DFT results

formula; system; method; remark; result
iPrOH adsorbed on TiN(111), with a full layer of NH in the places of the next N; associative (non-dissociative) adsorption at 1.08 nm⁻²; r²SCAN+rVV10; an idealized termination; "shortest O-H···N hydrogen bond length, from adsorbate H to acceptor N 2.33 Å; largest change in d(O–H) from the free to the adsorbed molecule 0.011 Å; largest change in C-C bond length on adsorption 0.010 Å"
cyclo[C(C(C)(CH3))CHCHC(CH2)CHCH]* + O* → cyclo[C(C(C)(CH3))CHCHC(CH)CHCH]* + OH* on Ru(10-11); -; harmonic transition-state theory on rev-vdW-DF2; this method missed its lab check on barriers; "log10 of the forward rate coefficient in s⁻¹ per surface site at 200 °C, for unit coverages of the reactants 0.0; log10 of the forward rate coefficient in s⁻¹ per surface site at 300 °C, for unit coverages of the reactants 2.2; log10 of the forward rate coefficient in s⁻¹ per surface site at 400 °C, for unit coverages of the reactants 3.8; lg(k_rev/s⁻¹) at 300 °C, site-normalised, unit coverages 6.7"
dissociative electron capture by gaseous AlI3 to give AlI2⁻ and atomic iodine; -; B2GP-PLYP-D3(BJ)//ωB97X-D3(BJ); not checked against measurements; thermochemical threshold at 0 K 0.77 eV
nitrided SiO2 on the polar faces of 4H-SiC; "C atom (bonded to 1 C at 1.69 Å and 3 Si at 1.91 to 1.96 Å; bonded to the added C; 6.3 Å into the 4H-SiC from the interface at the Si face (0001) of 4H-SiC) at C on Si's site (charge 0; 5.8 Å into the 4H-SiC from the interface at the Si face (0001) of 4H-SiC) in a stack"; PBEsol ΔSCF on HSE06 geometries; "atoms' shifts narrowly missed their lab check; one small model of the interface"; "C 1s CLS vs. the same atom with the defect absent 0.60 eV; C 1s core-level shift in the initial-state approximation, with respect to the same atom in the absence of the defect 0.74 eV; final-state contribution to the C 1s core-level shift relative to the same atom without the defect -0.14 eV"
initially bare Al(110), after adsorbing 6.7 Br per nm²; removal of one surface atom as AlBr3(g), 0.90 nm² cell; r²SCAN+rVV10; "not checked against measurements; an upper bound"; energy required for removal at the least strongly held site found, any ligands being taken from the surface 2.02 eV
amorphous InGaZnO4 of low density (5.53 g/cm³); "O atom (bonded to 1 In, 1 Ga and 2 Zn; 2.87 Å from the defect) at an O vacancy (charge 0; the missing O was bonded to 1 Ga and 3 Zn; nearest metals Zn at 1.7 Å, Ga at 1.8 Å, Zn at 2.2 Å, Zn at 3.3 Å and Zn at 3.5 Å)"; DFT (r2SCAN); "not checked against measurements; a learned potential made the glass; with the core hole its sign may differ"; "initial-state contribution to the O 1s binding energy shift from the average over O atoms in the defect-free film -0.21 eV; initial-state ΔBE(O 1s) vs. the same atom without the defect -0.22 eV"
rutile TiO2 with 2 Y for Ti and 2 interstitial Li in 8 formula units; lowest arrangement found, stress-free, space group Ima2; HSE06 on r²SCAN+rVV10 geometries; not checked against measurements; calculated E_g 4.26 eV
fluorinated α-Al2O3 (0001) surface with an F coverage of 15.3 nm⁻²; "ligand transfer F* + AlCl(CH3)2 → Cl* + AlF(CH3)2, which hands Cl to a top Al atom (originally bonded to 3 O and 3 F; already with 1 Cl in place of as many F), A = 1.37 nm² per surface cell"; HSE06-D3(BJ)//r²SCAN+rVV10; "r2SCAN+rVV10 missed its lab check on barriers; a lower path may exist; a surface atom is also pulled from its site"; "forward activation barrier starting from the adsorbed reactant 1.46 eV; transition state energy with respect to the separated reactants 0.95 eV; reverse activation barrier relative to an intermediate 0.58 eV"
a single Pt adatom on monolayer MoS2; unreacted with the surface; r²SCAN+rVV10; this method missed its lab check; energy gain on adsorption of an isolated atom, E(slab) + E(free atom) − E(adatom/slab) 3.11 eV
O adatom on clean RuO2(110); 0.85 adsorbates per nm²; vdW-DF2; may include a change of the slab's magnetic state; d_min(O_ads-Ru_surf) 1.73 Å
gas-phase reaction W(SiMe3)F5 → WF5 + SiMe3; -; a collision-limit estimate on ωB97M(2)//PBE0-D3(BJ); not checked against measurements; "upper-limit estimate of log10(k_∞ / s⁻¹) at T = 200 °C -1.8; upper-limit estimate of log10(k_∞ / s⁻¹) at T = 300 °C 1.9; upper-limit estimate of log10(k_∞ / s⁻¹) at T = 400 °C 4.6"
[LaCl(OH)(H2O)6]⁺ cation in water; triangular dodecahedron, spin multiplicity 1; B3LYP-D4/C-PCM with 12 explicit outer waters; -; "⟨d(La–Cl)⟩ 3.151 Å; average La–O distance to the hydroxo ligands 2.421 Å; mean lanthanum–oxygen distance for inner-sphere water ligands 2.676 Å; number of H-bonds donated by the solute to the outer waters 9; hydrogen-bond number N_HB (donor: outer waters, acceptor: solute) 9"